DFT results

## NiPtGeSi [Pmn21]
DFT (r2SCAN) results
K0: 164 GPa

## tetragonal TiW2O6 [P42/mnm, no. 136], (110) surface plane
DFT (r2SCAN) results
specific surface energy: 1.15 J m-2

## monoclinic In2Cr3O12 [P21/c, no. 14], (001) surface plane, spin polarisation off
DFT (r2SCAN) results
ionization potential (IP): 8.17 eV

## rhombohedral Th4N5 [R-3m, no. 166]
DFT (r2SCAN) results
K0: 161 GPa

## orthorhombic PaFe [Cmcm, no. 63], spin polarisation off
r2SCAN+rVV10 results
computed VBM–CBM gap: 0.00 eV

## HgIn2SnP4 [P-42m]
hybrid DFT (HSE06) results
computed smallest direct gap: 0.70 eV

## tetragonal W2Ru5SiB2 [P4/mbm, no. 127]
DFT (r2SCAN) results
volumetric mass density: 12.64 g/cc
energy relative to competing phases: -89 meV/atom
atomisation energy per atom: 6.85 eV atom⁻¹
total density of states (TDOS) at EF: 0.37 per eV per atom

## Ta3Sb [P4/nmm]
DFT (r2SCAN) results
volumetric mass density: 13.43 g/cc
energy relative to competing phases: 90 meV/atom
atomisation energy per atom: 6.68 eV atom⁻¹
total density of states (TDOS) at EF: 0.66 per eV per atom